Calculated properties

formula & space group & system & theory & shortest Rh–Rh distance [Å] & shortest Rh–Sc distance [Å] & shortest Rh–Al distance [Å] & shortest Sc–Sc distance [Å] & shortest Sc–Al distance [Å] & shortest Al–Al distance [Å] \\
\hline
Al$_3$Sc & Pm-3m & Rh randomly substituted for Al, defect-to-lattice-site ratio 12.0:100, corresponding to 16% of the aluminum positions & PBEsol & 2.86 & 2.65 & 2.58 & 3.68 & 2.74 & 2.68 \\